Within r²SCAN+rVV10, the etch step (*Si)GeH(OH)2 + HCl(g) → *SiH + GeHCl(OH)2(g) (HCl breaking the last Ge-Si back bond) on H-Si(111) surface with each top Si atom singly terminated (simulation cell of 1.15 nm²) is found to have a r(Si–H) (newly formed bond, product) of 1.50 Å. Within r²SCAN+rVV10, the etch step H(g) → H (on the site's neighbour Si), with none of the surface's bonds parted (the first reaction of H• near the Si-Si back bond of (*Si)2SiH2; once the site has reacted with 1 H2) on Si0.5Ge0.5(100)-(2×1), with one H on each dimer atom (at a site with one Si that starts bonded to Si at 2.35, Si at 2.36, Si at 2.39 and Ge at 2.41 Å, 1.22 nm² cell) (remark: one random arrangement of the alloy) is found to have a r(Si–H) (newly formed bond, product) of 1.55 Å. The etch step (*C)3SiF + H(g) → (*C)2SiHF + *C• (H• breaking the Si-C back bond, from the Si side) on (0001) face of 4H-SiC with one fluorine atom bonded to every surface silicon atom (simulation cell of 0.98 nm²) was studied in r²SCAN+rVV10 (remark: on the hexagonally stacked one of this polytype's two terraces), where its r(Si–H) (newly formed bond, product) equals 1.47 Å.